Computed values

crystal & case & functional & remark & ¹⁷O QCC (C_Q) [MHz] & EFG asymmetry parameter η \\
\hline
non-crystalline In-Ga oxide of metal composition In:Ga = 3:1 & O atom (bonded to 2 In and 1 Ga; 3.70 Å from the defect) at interstitial H (charge -1; as a hydroxyl; nearest metals Ga at 2.3 Å, In at 2.7 Å, In at 2.8 Å, In at 2.9 Å and In at 3.1 Å) & DFT-r2SCAN & such values missed their lab check; a learned potential made the glass; metals trap two of the electrons, and in HSE06 such forms are almost never as stable as charge +1; includes a lasting rearrangement of the glass & 5.54 & 0.36 \\